Formula & Method & Remark & Reaction threshold energy from thermochemistry at 0 K [eV] \\
\hline
gas-phase ion-pair formation e⁻ + Mo(NtBu)2Cl2 → Mo(NtBu)Cl2⁻ + NtBu⁺ (rearranged) + e⁻ & PBE0-D3(BJ)//ωB97X-D3(BJ) & not checked against measurements; a ground state's spin is unsure & 8.85 \\